Calculated properties

According to transition-state theory on optB88-vdW//r²SCAN+rVV10, the reaction O-H* + NiCp2 → O-Ni(C5H5)* + CpH (NiCp2 = bis(cyclopentadienyl)nickel) on amorphous SiO2 with 4.1×10¹⁴ OH/cm² (1.45 nm² cell, gas at 10 Pa) (remark: r2SCAN+rVV10 missed its lab check on sticking probabilities; one patch of a glass that a learned potential made; the adsorbed and transition states count from slightly different forms of the surface; the reference surface relaxed to a lower form; the slab has a lower form) has an Arrhenius activation energy at 250 °C, relative to the adsorbed state of 0.90 eV and a log10 of the surface reaction rate constant relative to the adsorbed state, k in s⁻¹, T = 250 °C of 3.7.
According to transition-state theory on HSE06-D3(BJ)//r²SCAN+rVV10, the reaction SiH3Cl → SiH3* + Cl* on amorphous HfO2 with 6.7×10¹⁴ OH/cm² (1.19 nm² cell, gas at 10 Pa) (remark: r2SCAN+rVV10 missed its lab check on sticking probabilities; a lower path may exist; an adduct forms first, over the path's highest saddle; one patch of a glass that a learned potential made) has an Arrhenius activation energy at 250 °C, relative to the adsorbed state of 0.04 eV, a log10 of the surface reaction rate constant relative to the adsorbed state, k in s⁻¹, T = 250 °C of 12.0 and a log10 of the site-normalised forward rate (s⁻¹) at 250 °C, reverse step neglected of 4.2.
At the transition-state theory on r²SCAN+rVV10 level, the reaction [C2H3O2]* + CoCp(CO)2 → [C2H3O2]Co(C5H5)(CO)* + CO (CoCp(CO)2 = dicarbonyl(cyclopentadienyl)cobalt) at a full inhibitor layer of acetic acid (bound by AcOH → C2H3O2* + ½ H2; 6.7 per nm²), less one molecule per cell, on bare (111) face of copper (1.48 nm² cell, gas at 10 Pa) (remark: not checked against measurements; its electronic state is in doubt; with estimated vibrations) shows an Arrhenius activation energy at 250 °C, relative to the adsorbed state of 1.73 eV, a log10 A (s⁻¹), reaction from the adsorbed state, 250 °C of 12.6, a log10 of the surface reaction rate constant relative to the adsorbed state, k in s⁻¹, T = 250 °C of -4.1, a lg(k_rev/s⁻¹), T = 250 °C of 12.8 and a base-10 logarithm of the reactive sticking coefficient, 250 °C of -15.7.
According to transition-state theory on optB88-vdW//r²SCAN+rVV10, the reaction HfI4 → HfI3* + I* at a full inhibitor layer of aniline (bound by aniline → C6H6N* + ½ H2; 2.7 per nm²), less one molecule per cell, on bare (110) face of tungsten (1.48 nm² cell, gas at 10 Pa) (remark: not checked against measurements; with estimated vibrations) has an Arrhenius activation energy at 250 °C, relative to the adsorbed state of 0.71 eV, a log10 of the surface reaction rate constant relative to the adsorbed state, k in s⁻¹, T = 250 °C of 6.3 and a base-10 logarithm of the reactive sticking coefficient, 250 °C of 0.0.
At the transition-state theory on rev-vdW-DF2//r²SCAN+rVV10 level, the reaction Co(CO)3(NO) → O* + C3CoNO3* at a full inhibitor layer of butanethiol (bound by BuSH → C4H9S* + ½ H2; 5.6 per nm²) on bare TiN(100) surface (1.78 nm² cell, gas at 10 Pa) (remark: not checked against measurements; a higher saddle may lie on the way; an unconfirmed saddle; its electronic state is in doubt; the inhibitors move aside, over an unknown barrier; the reference layer relaxed to a lower form; with estimated vibrations) shows an Arrhenius activation energy at 250 °C, relative to the adsorbed state of 2.84 eV and a log10 of the surface reaction rate constant relative to the adsorbed state, k in s⁻¹, T = 250 °C of -16.8.
At the transition-state theory on optB88-vdW//r²SCAN+rVV10 level, the reaction Ru(acac)3 → Ru(acac)2* + acac* (Ru(acac)3 = tris(acetylacetonato)ruthenium) at a full inhibitor layer of aniline (bound by aniline → C6H6N* + ½ H2; 1.9 per nm²), less one molecule per cell, on bare (0001) face of ruthenium (1.57 nm² cell, gas at 10 Pa) (remark: not checked against measurements; with estimated vibrations) shows an Arrhenius activation energy at 250 °C, relative to the adsorbed state of 0.85 eV, a log10 of the surface reaction rate constant relative to the adsorbed state, k in s⁻¹, T = 250 °C of 4.9 and a log10 of the site-normalised forward rate (s⁻¹) at 250 °C, reverse step neglected of 4.0.